{"formula": "SiO2 on (001) silicon", "case": "Si dangling bond (backed by three Si, a centre of the Pb family) near the interface, 0.9 Å into the Si from interface 1, total charge 0, reaction: Si-H + H2O → Si-OH + H2", "xc": "DFT-r2SCAN", "remark": "one path at one site in one model; the reactants have a lower arrangement; only H's modes are counted; not checked against measurements", "ZPE correction to the forward barrier (H) [eV]": -0.140, "zero-point correction to the forward migration or reaction barrier for ²H [eV]": -0.099, "zero-point vibrational energy correction to the reverse activation barrier, ordinary hydrogen (¹H) [eV]": 0.028, "ZPVE correction to the reverse reaction barrier with D [eV]": 0.020, "reaction-energy shift from zero-point motion for ¹H [eV]": -0.168, "zero-point energy contribution to ΔE of reaction, with deuterium [eV]": -0.119}
{"formula": "a Ga dangling bond (backed by two As and one O) near the interface of Al2O3 on cation-terminated In0.5Ga0.5As(001)", "case": "0.5 Å into the In0.5Ga0.5As from interface 1, the upper cation-terminated (001) face of In0.5Ga0.5As against Al2O3, total charge 0, reaction: among the atoms of Ga• + NH3, a step that breaks N-H and forms Ga-H and Al-O", "xc": "DFT-r2SCAN", "remark": "one path at one site in one model; a more direct path may be much lower; the products have a lower arrangement; only H's modes are counted, with one too many at the saddle; not checked against measurements", "ZPE correction to the forward barrier (H) [eV]": -0.203, "zero-point correction to the forward migration or reaction barrier for ²H [eV]": -0.143, "zero-point vibrational energy correction to the reverse activation barrier, ordinary hydrogen (¹H) [eV]": -0.059, "ZPVE correction to the reverse reaction barrier with D [eV]": -0.041, "reaction-energy shift from zero-point motion for ¹H [eV]": -0.144, "zero-point energy contribution to ΔE of reaction, with deuterium [eV]": -0.102}
{"formula": "•N≡Ga2Al center near the Si3N4 interface with polar Al0.25Ga0.75N surfaces", "case": "0.8 Å into the Al0.25Ga0.75N from interface 2, the N face, (000-1), of Al0.25Ga0.75N against Si3N4, total charge 0, reaction: N-H + H′2 → N-H′ + HH′", "xc": "DFT-r2SCAN", "remark": "one path at one site in one model; more than one step, with one saddle converged; only H's modes are counted; not checked against measurements", "ZPE correction to the forward barrier (H) [eV]": -0.157, "zero-point correction to the forward migration or reaction barrier for ²H [eV]": -0.111, "zero-point vibrational energy correction to the reverse activation barrier, ordinary hydrogen (¹H) [eV]": -0.157, "ZPVE correction to the reverse reaction barrier with D [eV]": -0.111, "reaction-energy shift from zero-point motion for ¹H [eV]": 0.000, "zero-point energy contribution to ΔE of reaction, with deuterium [eV]": 0.000}
{"formula": "SiO2 layer on Si0.75Ge0.25(110) strained to match silicon in-plane", "case": "Si dangling bond (backed by three Si, a centre of the Pb family) near the interface, 0.7 Å into the Si0.75Ge0.25 from interface 2, total charge -1, reaction: Si-H + H in a bond of the channel → bare Si + H2", "xc": "DFT-r2SCAN", "remark": "one path at one site in one model; the bonds that change differ from those named; a lower spin state wasn't relaxed; only H's modes are counted; the same calculation in HSE06 missed its lab check", "ZPE correction to the forward barrier (H) [eV]": -0.049, "zero-point correction to the forward migration or reaction barrier for ²H [eV]": -0.034, "zero-point vibrational energy correction to the reverse activation barrier, ordinary hydrogen (¹H) [eV]": -0.031, "ZPVE correction to the reverse reaction barrier with D [eV]": -0.022, "reaction-energy shift from zero-point motion for ¹H [eV]": -0.018, "zero-point energy contribution to ΔE of reaction, with deuterium [eV]": -0.012}